| Compound | Space group | Case | Method | Result |
|---|---|---|---|---|
| ZnZrSc2 | - | (110)-oriented film, thickness t ≈ 9 Å (ordered-cell indices) | mTASK | density of states within about 0.2 eV of the Fermi level 0.424 states/eV per atom |
| NiAs-type ScTe | #194 | substitutional tungsten impurity at the scandium site, 25% W substitution | WC | density of states within about 0.4 eV of the Fermi level 0.793 states/eV per atom |
| SnWS2Te2 | #8 | freestanding sheet, 1 ML | r2SCAN+rVV10 | calculated band gap 0.00 eV |
| Pt2SnVSe8 | #12 | - | rVV10 | bulk modulus 49 GPa |
| Mn2CrSi | #225 | (1 1 0) facet, film 3.9 angstroms in thickness | PBEsol+DMFT | largest lasting moment of a d shell in the paramagnet 1.292 μB; largest instantaneous moment of a d shell 2.374 μB; mass enhancement of the quasiparticles 2.554 |
| AuPd3La2As4 | #115 | neutral oxygen interstitial, supercell size: 30 atoms, reference: pure elements | DFT-r2SCAN | defect formation energy -2.00 eV |
| HgZn7SeTe7 | Pm | neutral Hg-on-Zn antisite (site 2 of 7), 32-atom cell, from the pure elements | DFT-PBEsol | defect formation energy 0.68 eV |
| Ga3In2PAs4 | #8 | substitutional tin impurity at the indium site (next to 3 As and 1 P), site fraction 1/6 | PET-OMat-S (machine-learned potential) | substitution energy 0.52 eV |
| LaLiNaKI6 | #146 | - | BLYP+D3(BJ) | calculated band gap 2.72 eV |
| Ga2SSe2 | #9 | - | GW (G₀W₀@HSE06) | calculated widest gap near the Fermi level 3.065 eV; calculated gap between filled and empty levels 3.065 eV |
| Na2MgAlF7 | Imma | S substituting for F (next to 1 Al), 1 in 28 | DFT-HSE06 | lattice constant a 7.131 Å; lattice constant b 10.04 Å; lattice constant c 7.504 Å; mean distance from the doped site to its nearest neighbour 2.321 Å; change in volume per atom 3.232 % |
| AlNi4Zr5 | #83 | substitutional scandium impurity at the zirconium site (4-fold site), site fraction 1/15 | DFT-r2SCAN | density of states within about 0.4 eV of the Fermi level 0.715 states/eV per atom |